First-principles data

amorphous In-Ga-Zn oxide (In:Ga:Zn = 1:4:1), O atom (neighbours Ga at 1.84 Å (which has 4 O), Ga at 1.87 Å (4 O), Ga at 1.88 Å (4 O); 2.55 Å from the defect) at an O vacancy (charge 0; the missing O was bonded to 3 Ga; nearest metals Ga at 1.4 Å, Ga at 1.7 Å, Ga at 2.4 Å, Ga at 3.5 Å and In at 3.6 Å)
functional: HSE06 ΔSCF on r2SCAN geometries
remark: not checked against measurements; a learned potential made the glass
O 1s XPS binding energy shift vs. the mean over O atoms in the defect-free film: 0.94 eV

orthorhombic GeSe, substitutional Ta on the Ge site (Ta_Ge)
functional: HSE06
remark: a further charge may be stable
lowest charge state that is stable: -1 e

amorphous In-Ga-Zn oxide (In:Ga:Zn = 3:2:1), O atom (of those within 4 Å) whose 1s level changes most at an O vacancy holding one H (charge +1)
functional: HSE06 on r2SCAN geometries
remark: such values missed their lab check; a learned potential made the glass; some sites include a lasting rearrangement of the glass
average magnitude of C_Q = e²qQ/h for ¹⁷O over the 5 sites with a bonding environment of 3 In and 1 Ga: 2.54 MHz
average magnitude of C_Q = e²qQ/h for ¹⁷O over the 3 sites with a bonding environment of 1 In and 2 Ga: 4.85 MHz
size of the quadrupole coupling C_Q of ¹⁷O, mean over the 3 sites where it's bonded to 1 In, 2 Ga and 1 Zn: 2.25 MHz

loss of one H atom from adsorbed CH3C(CH)N to the Co/Si-terminated CoSi2(110) surface, leaving CH2C(CH)N* and H*
functional: r2SCAN+rVV10//rev-vdW-DF2
remark: the same calculation in rev-vdW-DF2 missed its lab check
reaction barrier measured from the adsorbed reactant: 1.01 eV

Hf2Si2O5N2 glass, reaction Si-N + HCl → Si-Cl + H-N of one molecule with one Si-N bond, one 1.7 Å bond picked for low TS energy, with 3 O and 1 N on the attacked Si and 2 Si and 2 Hf on the leaving N, whose other bonds make 88°, 121° and 142° with the reacting bond
functional: r2SCAN+rVV10
remark: a learned potential made the glass; the highest of 2 saddles; the attacked bond doesn't fully break
ZPE(TS) − ZPE(free gas) − ZPE(empty glass): 0.00 eV

GaInAs2, Ga recoil, CuAu-ordered zinc blende, PKA bonded to 4 As, 144-atom supercell, 0 K, recoil ≈3° off [100], 51° from the nearest bond direction, impact parameter 1.9 Å to the As atom 4.5 Å ahead, single trajectory at E_PKA = 17.2 eV
functional: r2SCAN molecular dynamics
PKA kinetic energy at t = 58.63 fs: 8.46 eV
PKA kinetic energy at t = 87.43 fs: 0.68 eV
PKA kinetic energy at t = 130.37 fs: 0.08 eV
PKA kinetic energy at t = 193.68 fs: 0.01 eV
PKA kinetic energy at t = 291.18 fs: 0.22 eV
PKA kinetic energy at t = 440.26 fs: 0.06 eV

reaction MoH2Cp2* → MoH2(Cp)* + (Cp)* on Si-terminated tetragonal MoSi2(112) precovered with 6.1 Cl per nm², surface cell area 1.65 nm²
functional: harmonic transition-state theory on rev-vdW-DF2
remark: this method missed its lab check on clean surfaces' barriers; the surface itself rearranges; includes a transfer of charge that depends on the cell, and is probably overstated; the layer rearranges into a higher form than its reference, and a lower one may exist; the search may have missed a lower arrangement of the layer; may include a further rebuilding of the surface; DFT didn't follow the whole path; may be too fast, as any rise to the separated fragments isn't counted
log10(kf/s⁻¹) at 200 °C: -16.0
log10(kf/s⁻¹) at 300 °C: -11.0
log10(kf/s⁻¹) at 400 °C: -7.5

freestanding (112)-oriented tetragonal Hf0.5Zr0.5O2 (P42/nmc) thin film with a thickness of 8 cation layers, 3.6 × 3.6 × 5.2 Å cell setting, Hf/Zr ordered in alternate layers, 2 O removed per 37 Å² of each surface and 2 F added per atom removed
functional: PBEsol on r2SCAN+rVV10 geometries
remark: not checked against measurements; it may have no barrier to the lower form; only metastable
surface energy per unit area (mean of both faces, relative to the crystal and free HF and H2O at 0 K): -0.55 J/m2
E_form referenced to monoclinic P21/c bulk and free molecular HF and H2O at 0 K: -50.5 meV per cation
abs(E_vac(top face) − E_vac(bottom face)): 0.01 eV

alpha-Al2O3 (R-3c), Hf on Al's site next to Hf on Al's site, charge -1, spin 1/2, about Ci symmetry, nucleus: O with 3 Al at 1.83 to 2.11 Å and 1 Hf at 2.13 Å, 2.13 Å from the atom with the most spin, mean of 2 alike
functional: HSE06
oxygen-17 hyperfine interaction tensor eigenvalue closest to zero: -0.58 MHz
oxygen-17 hyperfine interaction tensor eigenvalue with the middle absolute value: -1.12 MHz
¹⁷O principal hyperfine coupling constant (largest in magnitude): -13.6 MHz
core-polarization contribution to the ¹⁷O isotropic hyperfine coupling constant: 2.47 MHz

the reaction CO* → C* + O* on Ir(211) precovered with 9.1 CO per nm², 1.09 nm² cell
functional: harmonic transition-state theory on rev-vdW-DF2
remark: this method missed its lab check on clean surfaces' barriers
log10(kf/s⁻¹) at 200 °C: -15.5
log10(kf/s⁻¹) at 300 °C: -10.6
log10(kf/s⁻¹) at 400 °C: -7.1
common logarithm of the rate constant of the back reaction in s⁻¹ per site, at 300 °C and unit coverages: 3.9
log10(reaction probability per collision from the gas) at 300 °C, site blocking by the layer ignored: -13.3

gas-phase abstraction reaction of Ta(CH3O)5 with NH2 to give Ta(CH3O)4(HCHO) and NH3
functional: PW6B95-D3(BJ)//ωB97X-D3(BJ)
remark: the same calculation in ωB97M-V missed its lab check on activation energies
enthalpy of activation at 298 K (doublet pathway, from separated reactants): -36.2 kJ/mol

lanthanum-doped HfO2 in the polar Pca2_1 phase, La on 6.25% of cation sites with compensating V_O on 1.56% of O sites, Hf30La2O63 SQS (one configuration), (111) film strained biaxially by 0%, collective polarization reversal, anions crossing the cation planes, Pbcm-mediated
functional: PBEsol
remark: the same calculation in r2SCAN+rVV10 missed its lab check; real films switch at far lower fields
homogeneous-switching coercive field from the path's steepest slope, forward: 18.8 MV/cm
Ec (intrinsic, max. path slope, backward): 17.8 MV/cm

a-InGaZnO (In:Ga:Zn = 3:1:1), In atom (bonded to 5 O; 2.83 Å from the defect) at interstitial H (charge +1; as a hydroxyl; nearest metals In at 2.6 Å, In at 2.6 Å, In at 2.6 Å, Ga at 2.7 Å and In at 2.8 Å)
functional: HSE06 on r2SCAN geometries
remark: such values missed their lab check, which had only other elements; a learned potential made the glass; includes a lasting rearrangement of the glass
¹¹⁵In NMR quadrupolar coupling parameter C_Q: -267 MHz

Si–H bond-breaking reaction of the model silicon cluster SiH(SiH3)2-H with OH⁻ in water, 2 additional explicit H₂O, etchant at 1 mol L⁻¹, associative reaction path
functional: PBE0-D3(BJ)/SMD//B3LYP-D4
remark: this method missed its lab check; the change with temperature is unreliable; rough, as its top isn't a saddle
log10 of the reaction rate per bond in 1/s from the Eyring equation at 80 °C with 1 M etchant: 4.1

diffusion of the pair of substitutional Ru and a vacancy on Al sites along the Σ5 (210)[001] symmetric tilt grain boundary in L12 Al3Sc
functional: PBEsol
remark: not checked against measurements
segregation energy referenced to the identical defect in bulk Al3Sc (negative values favor segregation): -2.08 eV

amorphous In-Ga oxide (In:Ga = 2:1), O atom (neighbours Ga at 1.84 Å (which has 4 O), Ga at 1.89 Å (4 O), In at 2.18 Å (5 O); 3.05 Å from the defect) at an O vacancy holding one H (charge -1; as H on metal; the missing O was bonded to 1 In and 2 Ga; nearest metals In at 1.5 Å, Ga at 2.1 Å, Ga at 2.1 Å, In at 3.2 Å and Ga at 3.4 Å)
functional: LAK ΔSCF on r2SCAN geometries
remark: not checked against measurements; a learned potential made the glass; the structure isn't a minimum in HSE06; it may ionize in a larger cell; metals trap two of the electrons, and in HSE06 such forms are almost never as stable as charge +1; without the cell's charged background, about 0.2 eV higher per unit of positive charge
O 1s XPS binding energy shift vs. the mean over O atoms in the defect-free film: 0.54 eV

a-InGaZnO (In:Ga:Zn = 1:3:6), Zn atom (bonded to 4 O; to 5 O without the defect; 3.09 Å from the defect) at an O vacancy (charge +2; the missing O was bonded to 1 In and 3 Zn; nearest metals Zn at 2.0 Å, Zn at 2.0 Å, In at 2.4 Å, Zn at 2.5 Å and Zn at 2.9 Å)
functional: r2SCAN
remark: not checked against measurements; a learned potential made the glass; without the cell's charged background, about 0.2 eV higher per unit of positive charge; with the core hole its sign may differ
ΔEB(Zn 1s, initial state) with respect to the pristine-film Zn average: 0.32 eV
ΔEB(Zn 1s, initial state) with respect to the same site in the defect-free cell: 0.12 eV

adsorbed SiH3N(CH3)2 → adsorbed SiH2N(CH3)2 + adsorbed H on Ni/Si-terminated NiSi(111) bearing 0.6 iPr-dad ligands per nm², 1.54 nm² cell, iPr-dad: 1,4-diisopropyl-1,4-diazabutadiene
functional: optB88-vdW//rev-vdW-DF2
remark: the same calculation in rev-vdW-DF2 missed its lab check on clean surfaces' barriers; the clean surface's value is doubtful; the clean surface's cell may differ in width; it binds differently on the clean surface
transition-state energy relative to that on the clean surface, both referenced to the gas phase: -0.01 eV

Si(001)-(2×1):H surface (termination intact outside the sites involved), band of the Ge-H stretch of GeH bonded to Cl and two Si (one mode per cell) at the reacting site before the step Cl* + H* → HCl(g) (with one atom from each of two neighbouring top atoms that aren't dimerised (GeH-Cl and GeH-H); each site atom also has an outer H), cell area 2.4 nm²
functional: r2SCAN+rVV10
remark: not checked against measurements
integrated IR absorption intensity per cell, polarised along the surface normal: 0.2 km/mol

adsorbed F atom on suspended monolayer WSe2 (2H phase) under 2% biaxial compression
functional: rev-vdW-DF2
remark: a carrier spreads over the cell; its spin or shape changed in this method; not checked against measurements
binding energy of the free neutral atom to the sheet (positive if bound): 1.98 eV

N vacancy near the SiO2/polar-Al0.25Ga0.75N interfaces, 0.7 Å into the Al0.25Ga0.75N from interface 2, the N face, (000-1), of Al0.25Ga0.75N against SiO2, at a site bonded to 1 Al + 2 Ga + 1 Si
functional: r2SCAN
remark: one site in one model; the defect moves or rebonds away from this site; includes a wider rearrangement of the stack; the same calculation in HSE06 missed its lab check
(+3/+1) charge transition level above the VBM of Al0.25Ga0.75N: 0.79 eV

non-crystalline In-Zn oxide of metal composition In:Zn = 5:1, Zn atom (bonded to 4 O; 2.66 Å from the defect) at interstitial H (charge -1; as H on metal; nearest metals In at 1.9 Å, In at 2.0 Å, Zn at 2.7 Å, In at 3.2 Å and In at 3.4 Å)
functional: r2SCAN
remark: such values missed their lab check; a learned potential made the glass; usually not the lowest form at this charge
⁶⁷Zn quadrupolar coupling constant C_Q: -13.3 MHz
ηQ: 0.19

the reaction Al(MeCp)I2* → AlI2* + (MeCp)* on Al-terminated D023-ZrAl3(110)
functional: optB88-vdW//rev-vdW-DF2
remark: the same calculation in rev-vdW-DF2 missed its lab check
reaction barrier measured from the adsorbed reactant: 0.19 eV
apparent activation barrier, referenced to the gas-phase reactant: -2.32 eV

m-ZrO2, Ge–Ga complex (Ge_Zr–Ga_Zr), charge 0, spin 1/2, about C1 symmetry, nucleus: Zr with 7 O at 2.07 to 2.24 Å, 3.89 Å from the atom with the most spin
functional: r2SCAN on HSE06 geometries
remark: a lower, rearranged state exists
⁹¹Zr quadrupole coupling constant CQ: -31.1 MHz
Voronoi spin population of the atom: 0.000 electrons